Calculated properties

Pb2CdAs2 [Cmc2_1, #36], strained +4.5% in shear between [100] and [001] by PBE => mean nearest-neighbour (NN) spacing 2.844 angstrom, shortest Pb–neighbor distance in the first coordination shell 2.980 angstrom, d_max from Pb to its first coordination shell 3.248 angstrom
Ru3Ni [Cmc21], -3% uniaxial strain along [001], other dimensions held by PBE => mean nearest-neighbour (NN) spacing 2.598 angstrom, shortest Ni–neighbor distance in the first coordination shell 2.603 angstrom, d_max from Ni to its first coordination shell 2.694 angstrom
TiTaMo [Imma], +3.6% shear strain between [100] and [001] by PBEsol => mean nearest-neighbour (NN) spacing 2.694 angstrom, shortest Ti–neighbor distance in the first coordination shell 2.561 angstrom, d_max from Ti to its first coordination shell 2.660 angstrom
PIN (Pb2InNbO6) [Amm2, #38], (100) plane strained biaxially by +2%, remaining dimensions unchanged by PBE => mean nearest-neighbour (NN) spacing 2.055 angstrom, shortest O–neighbor distance in the first coordination shell 1.840 angstrom, d_max from O to its first coordination shell 2.717 angstrom
NbMn [R-3m], +1.5% shear strain between [1-100] and [0001] by PBE => mean nearest-neighbour (NN) spacing 2.579 angstrom, shortest Mn–neighbor distance in the first coordination shell 2.579 angstrom, d_max from Mn to its first coordination shell 2.608 angstrom
Sn3Ge3N8 [Pm, #6], (100) plane strained biaxially by +2.25%, remaining dimensions unchanged by PBE => mean nearest-neighbour (NN) spacing 1.936 angstrom, shortest Sn–neighbor distance in the first coordination shell 2.025 angstrom, d_max from Sn to its first coordination shell 2.126 angstrom
yttrium orthoscandate (YScO3) [P2/m, #10], at the lattice parameters of LaScO3 by PBE => mean nearest-neighbour (NN) spacing 2.222 angstrom, avg. NN distance at the Y site (7 neighbors) 2.451 angstrom
SnGe [R3m, #160], (0001) plane strained biaxially by +1.6%, remaining dimensions unchanged by PBEsol => mean nearest-neighbour (NN) spacing 2.621 angstrom, shortest Ge–neighbor distance in the first coordination shell 2.478 angstrom, d_max from Ge to its first coordination shell 2.681 angstrom
NbMoPt6 [P-6m2], +2% uniaxial strain along [0001], other dimensions held by r²SCAN => mean nearest-neighbour (NN) spacing 2.733 angstrom, shortest Pt–neighbor distance in the first coordination shell 2.701 angstrom, d_max from Pt to its first coordination shell 2.878 angstrom
TiMoN2 [P3m1, #156], (10-10) plane strained biaxially by -4.5%, remaining dimensions unchanged by PBEsol => mean nearest-neighbour (NN) spacing 2.058 angstrom, shortest Mo–neighbor distance in the first coordination shell 2.096 angstrom, d_max from Mo to its first coordination shell 2.113 angstrom
gallium mononitride (GaN), (0001) plane strained biaxially by +1%, remaining dimensions unchanged by PBEsol => mean nearest-neighbour (NN) spacing 1.960 angstrom, shortest Ga–neighbor distance in the first coordination shell 1.960 angstrom, d_max from Ga to its first coordination shell 1.961 angstrom
MoVC2 [Pmma, #51], (010) plane strained biaxially by +1.5%, remaining dimensions unchanged by PBE => mean nearest-neighbour (NN) spacing 2.173 angstrom, shortest V–neighbor distance in the first coordination shell 2.159 angstrom, d_max from V to its first coordination shell 2.172 angstrom